Computed values

## hexagonal AlHfNi (No. 189)
PBEsol results
density of states N(E) averaged over approximately EF ± 0.2 eV: 0.422 states/eV per atom

## trigonal ordered Na0.5Li0.5TaS2 (No. 164)
HLE17 results
computed largest energy gap near the Fermi level: 1.002 eV
computed energy separation between the highest filled and lowest empty states: 1.002 eV

## tetragonal AuGaZr4 (1 0 1) surface (No. 124), 4.2 Å film
HSE06 results
remark: doubtful: it includes the strain energy of another functional's geometry
E_surf: 1.69 J/m²

## monoclinic ordered Pb2SnS1.5Se1.5 (No. 8)
PBEsol results
formation enthalpy: -0.51 eV/atom